Calculated properties

| Compound | Symmetry | System | Theory | Remark | Substitution energy [eV] |
|---|---|---|---|---|---|
| Cs₃LaI₆ | P4₂/m, no. 84 | Br at the I position (BrI) (5-fold site), 1/24 substitution | DFT-LDA | doubtful: it includes the strain energy of another functional's geometry | -0.46 |
| trirutile-type nickel tantalate | - | vanadium at the Ta position, 1/8 substitution | HSE06 hybrid DFT | doubtful: it includes the strain energy of another functional's geometry | 2.69 |
| UV₂ | Fd-3m, no. 227 | La at the U position (La_U), 1/8 substitution | DFT (PBEsol) | - | 1.29 |
| copper zinc silicon selenide | Pmn2₁, no. 31 | C at the Si position (CSi), 1/4 substitution | MACE-MPA-0 (machine-learned potential) | - | 3.83 |
| Sc₄Ge₂O | I4/mmm, no. 139 | In at the Ge position (InGe), 1/10 substitution | r2SCAN+SOC | doubtful: it includes the strain energy of another functional's geometry | 1.05 |
| D019 MoCo₃ | P6₃/mmc, no. 194 | In at the Mo position (InMo), 1/6 substitution | r2SCAN+rVV10 | - | 1.23 |
| In₄Ga₃AlSe₈ | P-42m, no. 111 | Zn at the In position (ZnIn), 1/8 substitution | DFT (PBEsol) | - | 0.73 |
| titanium disulfide | I4₁/amd, no. 141 | Ga at the Ti position (GaTi), 1/8 substitution | PET-OMat-S (machine-learned potential) | - | 3.43 |
| CuMn₅S₈ | I-4m2, no. 119 | Cd at the Mn position (CdMn) (4-fold site), 1/10 substitution | DFT (PBEsol) | - | 0.48 |
| ditungsten boride | I4/mcm, no. 140 | Ga at the B position (GaB), 1/8 substitution | HSE06 hybrid DFT | - | 2.58 |
| M-type LuTaO4 | C2/c | Co substituting for Ta, 1 in 4 | DFT (PBEsol) | - | 9.07 |
| Sn₃Ge₈Si₃ | P1, no. 1 | In at the Si position (InSi) (next to 4 Ge), 1/6 substitution | HSE06 hybrid DFT | - | 0.30 |
| Ni₄AuS₈ | F-43m, no. 216 | In at the Au position (InAu), 1/4 substitution | vdW-DF-cx | doubtful: it includes the strain energy of another functional's geometry | -0.76 |
| Ti₄Ru₅Ga | P4/mmm, no. 123 | Al at the Ga position (AlGa), 1/4 substitution | HSE06 hybrid DFT | - | -0.66 |
| Zr₇C₂N₅ | P-1, no. 2 | O at the N position (ON) (site 1 of 3), 1/10 substitution | HSE06 hybrid DFT | - | -1.56 |
| Mo2GaC MAX phase | P63/mmc | Bi substituting for Mo, 1 in 16 | r2SCAN+SOC | doubtful: it includes the strain energy of another functional's geometry | 4.68 |
| La2Ir4GaSi3 | C222 | Gd substituting for La, 1 in 6 | HSE06 hybrid DFT | - | -0.02 |
| ZrTi₅C₆ | P4/mmm, no. 123 | B at the C position (BC) (site 3 of 4), 1/24 substitution | PET-MAD-S 1.6 (machine-learned potential) | - | 1.62 |
| Ba₂AuInO₄ | P4/mmm, no. 123 | Tl at the In position (TlIn), 1/4 substitution | r2SCAN meta-GGA | - | 3.12 |
| potassium trichloride | P-1, no. 2 | I at the Cl position (ICl) (4-fold site), 1/24 substitution | r2SCAN meta-GGA | - | -0.40 |
| Tl₂TeCl₂Br₄ | C2/m, no. 12 | Pb at the Tl position (PbTl), 1/8 substitution | r2SCAN+rVV10 | - | 1.16 |
| CaMgLa₂ | P4/mmm, no. 123 | Sr at the Ca position (SrCa), 1/8 substitution | r2SCAN+SOC | - | 0.22 |
| palladium diselenide | Pa-3, no. 205 | Mn at the Pd position (MnPd), 1/8 substitution | WC | doubtful: it includes the strain energy of another functional's geometry | -0.45 |
| TiMoC | I4₁md, no. 109 | vanadium at the Mo position, 1/10 substitution | MACE-MPA-0 (machine-learned potential) | - | -0.33 |